DFT results

Within r2SCAN, the (101) face of MgTaNbO<sub>6</sub> [#113] (d<sub>slab</sub> = 8.4 Å) is found to have an electron affinity of 4.84 eV.
The (010) face of orthorhombic KCNS (d<sub>slab</sub> = 13.1 Å) was studied in r2SCAN+rVV10, where its ionization potential equals 6.21 eV.
InBi [#129] was studied in PBE+SOC, where its density of states within about 0.4 eV of the Fermi level equals 0.317 states/eV per atom.
Within PBE, the (100) surface of Ga5As4Sb [Imm2] (8.2 Å film) is found to have a computed band gap of 0.95 eV.
The (0001) face of Ti<sub>3</sub>N<sub>2</sub> [#167] (d<sub>slab</sub> = 9.5 Å) was studied in BLYP (remark: doubtful: it includes the strain energy of another functional's geometry), where its surface energy equals 2.34 J/m2.
Within r2SCAN, the (110) face of InSb-I (d<sub>slab</sub> = 13.7 Å) is found to have a surface energy of 0.44 J/m2.
A neutral Cu-on-Al antisite defect (CuAl) in Cu<sub>2</sub>ScAlO<sub>4</sub> [#10] (pure-element reservoirs, 32-atom supercell) was studied in vdW-DF-C09 (remark: doubtful: it includes the strain energy of another functional's geometry), where its formation energy equals 6.38 eV.
B-type Sc2O3 [C2/m] was studied in PBE0, where its computed widest gap near the Fermi level equals 5.958 eV and its computed gap between filled and empty levels equals 5.958 eV. When Sc2O3 (bixbyite, Ia-3) is measured, the band gap is 6.3 eV.
Within PBE, a Sb substitutional on Sn (SbSn) (site 1 of 3) in ordered Sn<sub>0.3125</sub>Ge<sub>0.6875</sub> [#25] (1 out of 10) is found to have a density of states within about 0.4 eV of the Fermi level of 0.113 states/eV per atom.
Within PBE, the (11-20) face of NaCrSSe [#160] (d<sub>slab</sub> = 3.7 Å) is found to have a magnetic moment of 0.75 μB/atom.
Within PBEsol, D03 Mn<sub>3</sub>Si (remark: doubtful) is found to have a lattice constant a of 5.566 Å, a density of 7.429 g/cm³, a mean distance to the nearest neighbour of 2.410 Å and a shortest distance between two atoms of 2.410 Å. Experimentally, Mn3Si (Fm-3m) has a = 5.722 Å (DO3) and a density of 6.71 g/cm³ (low temperature form, pycnometry).
Within RPBE, Ge<sub>2</sub>SiC [#156] is found to have a density of states within about 0.2 eV of the Fermi level of 0.142 states/eV per atom.